formula, space group, case, method, result
Ca₂Al₂Hf₂O₉ (calcium aluminum hafnium oxide), "Pbcn, No. 60", -, r²SCAN, crystal density 5.64 g/cm3; signed distance to the hull of all other phases (positive above) -11 meV per atom; cohesive energy (E_coh) 6.86 eV per atom
Nb₂BN, "Cmcm, No. 63", -, r²SCAN, rigidity modulus 188 GPa; modulus of elasticity 467 GPa
3R delafossite YCuO₂, -, -, r²SCAN, bulk modulus B0 128 GPa
Pt-Au-Zn compound Pt₁₀Au₃Zn₃, "Pmma, No. 51", (001) surface, RPBE, hydrogen adsorption energy calculated with the RPBE functional 0.12 eV; sulfur adsorption energy calculated with the RPBE functional -0.24 eV; hydrogen adsorption energy minus sulfur adsorption energy calculated with the RPBE functional 0.37 eV